According to r²SCAN, WIr2Co [I4/mmm] has a density of 18.84 g/cm³, a mean distance to the nearest neighbour of 2.681 Å, a lattice constant a of 3.845 Å, a lattice constant c of 7.476 Å and a shortest distance from W to another atom of 2.681 Å.
At the SevenNet-l3i5 (machine-learned potential) level, Rh2NiAl4 [R-3m] (-3% biaxial strain in the (0001) plane) shows a volume of 14.2 Å³ per atom.